At the LAK level, IrCo [R-3m] ((0001) plane strained biaxially by +1%) shows an average DOS within approximately ±0.4 eV of the Fermi level of 1.018 states/eV per atom and a largest on-site spin moment of 2.058 Bohr magnetons.

At the PET-OMat-S (machine-learned potential) level, AuCrS2 [P-3m1] shows an E_form of -0.22 eV/atom.